Simulation summary

r2SCAN predicts that BeAlB3O7 in P-43m has a computed band gap of 8.2 eV. HSE06 predicts that MgK4P14 in C2/c, monoclinic has a computed band gap of 2.8 eV. HSE06 gives YNiSb in F-43m a computed band gap of 0.4 eV. HSE06 predicts that cubic perovskite strontium metasilicate has a computed band gap of 4.8 eV. r²SCAN+rVV10 predicts that Th3As2Se in Immm, orthorhombic has a computed band gap of 0.0 eV. r2SCAN gives CaY5P2S4 in C2/m a computed band gap of 0.0 eV. r2SCAN predicts that Ge2SbO6 in P42/mnm has a computed band gap of 0.0 eV. r²SCAN+rVV10 gives Cd7HgTe8 in F-43m, cubic a computed band gap of 0.9 eV. evGW0 predicts that AlBe2LiS4 in P21/c, monoclinic has a computed band gap of 5.8 eV. HSE06 gives WSn3O6 in P21/m, monoclinic a computed band gap of 3.3 eV. vdW-DF-cx gives Nb2TiTe6 in C2/m, monoclinic a computed band gap of 0.0 eV. r2SCAN gives Mn4Al3Si5 in P4mm a computed band gap of 0.0 eV. HSE06 gives V2Ga2PtTe7 in P3m1, trigonal a computed band gap of 0.0 eV. HSE06 predicts that KNbTe2 in P-6m2 has a computed band gap of 1.1 eV. r²SCANh predicts that TaLuNaRb3O6 in C2, monoclinic has a computed band gap of 5.2 eV. PBE0 predicts that HfZrO4 (HZO) in Pmma, orthorhombic has a computed band gap of 6.5 eV. HSE06 predicts that HgK2Te in Fm-3m, cubic has a computed band gap of 2.4 eV. PBEsol gives MgNbCoB6 in Pmma a computed band gap of 0.0 eV. HSE06 gives FrNb3O8 in R-3c a computed band gap of 4.2 eV. r2SCAN predicts that BeSrK2I4Br2 in C2/c, monoclinic has a computed band gap of 4.3 eV. G0W0 with spin-orbit coupling gives MgZn4Be3Te8 in P-4 a computed band gap of 3.1 eV. HSEsol gives AsP4 in Cmc21, orthorhombic a computed band gap of 2.0 eV. HSE06 gives Mo2NbY5O16 in P2/c, monoclinic a computed band gap of 2.9 eV. HSE06 gives CdSeS in P213, cubic a computed band gap of 1.8 eV.